Formula; Symmetry; Theory; Result
In2Rh6C; #225; r2SCAN; "average Bader charge of Rh -0.18 e; average Bader charge of In 0.85 e; average Bader charge of C -0.62 e"
C6H6CdN4O4; #2; r2SCAN+rVV10; "average Bader charge of Cd 1.40 e; average Bader charge of C 0.44 e; average Bader charge of O -1.11 e; average Bader charge of N -0.36 e; average Bader charge of H 0.30 e"
AuCuSr2; #11; r2SCAN; "average Bader charge of Sr 1.29 e; average Bader charge of Cu -0.97 e; average Bader charge of Au -1.60 e"
K2NaScCl6; P21/c; r2SCAN+rVV10; "average Bader charge of K 0.87 e; average Bader charge of Na 0.88 e; average Bader charge of Sc 2.03 e; average Bader charge of Cl -0.78 e"
C2H2CdIN3S; #60; r2SCAN+rVV10; "average Bader charge of Cd 1.06 e; average Bader charge of C 0.96 e; average Bader charge of N -0.99 e; average Bader charge of H 0.34 e; average Bader charge of S -0.17 e; average Bader charge of I -0.52 e"
KLiY2Te4; Cmcm; r2SCAN+rVV10; "average Bader charge of K 0.81 e; average Bader charge of Li 0.86 e; average Bader charge of Y 1.88 e; average Bader charge of Te -1.36 e"
AgAl3; Pmmn; r2SCAN; "average Bader charge of Ag -0.72 e; average Bader charge of Al 0.24 e"
SnCuYTe2Se; #63; r2SCAN+rVV10; "average Bader charge of Y 1.84 e; average Bader charge of Cu 0.19 e; average Bader charge of Sn 0.90 e; average Bader charge of Te -0.92 e; average Bader charge of Se -1.09 e"